Calculated properties

r2SCAN+rVV10 gives a free-standing (-111) film of 6 cation layers cut from monoclinic (P21/c) Hf0.5Zr0.5O2 (Hf and Zr in alternate planes, bare, doped with 1 N for O and 1 F for O per 44 Å² cell, dopants in the outermost cation layer) (remark: not checked against measurements) a shortest d(N–F) of 4.13 angstrom and an average change in host bond vectors far from the dopant sites of 0.00 angstrom.
r2SCAN+rVV10 gives a free-standing (001) slab of monoclinic (P21/c) ZrO2 with 6 cation layers (2×1 cell, bare, doped with 1 N for O and 1 F for O per 54 Å² cell, dopants in the outermost cation layer) (remark: not checked against measurements) a shortest d(N–F) of 4.04 angstrom and an average change in host bond vectors far from the dopant sites of 0.00 angstrom.